First-principles data

Q: What does r2SCAN+rVV10 give for one O₂ molecule on free-standing monolayer h-BN, 13-atom hole (three rings about one B), 9 rim atoms each with one H (remark: r2SCAN+rVV10 missed its lab check on the few such cases measured)?
A: The E_ads (physisorption, negative = bound) is -0.140 eV.

Task: estimate the HSE06 result for the N(O)–N(O) pair in hexagonal lanthanum sesquioxide in P-3m1 (charge +1, spin 1/2, on the O site with 6 La at a mean 2.73 Å and the O site with 4 La at a mean 2.39 Å, about Cs symmetry, nucleus: La with 6 O at 2.33 to 2.86 Å and 2 N at 2.50 to 2.94 Å, 2.94 Å from the atom with the most spin) (remark: this charge is never the stable one).
Answer: ∫(ρ↑ − ρ↓) dV over the atom's Voronoi cell 0.038 electrons, integrated s spin density inside the atomic PAW sphere 0.001 electrons, spin-up minus spin-down p occupation in the atom's PAW sphere 0.005 electrons, atomic d spin population ρ_d (PAW sphere) 0.016 electrons and N_f↑ − N_f↓ in the atom's PAW sphere 0.010 electrons

Q: What does optB88-vdW//rev-vdW-DF2 give for the reaction cyclo[C(CC)CHCHCHCH]* → cyclo[C(CC)CCHCHCH]* + H* on Al/Ru-terminated RuAl(110) (remark: not checked against measurements)?
A: The surface reaction energy ΔE, each adsorbate in its own cell is 0.06 eV.

Task: estimate the BEEF-vdW on rescaled rev-vdW-DF2 geometries result for inward diffusion of O at the Ru(0001) surface (the most weakly bound atom of an adsorbed layer of 15.7 O atoms/nm² (9 per cell), with the others left on the surface, from its most stable site on the surface to that up to 2.15 Å deep) (remark: not checked against measurements).
Answer: overall classical barrier height (ZPE excluded) 4.63 eV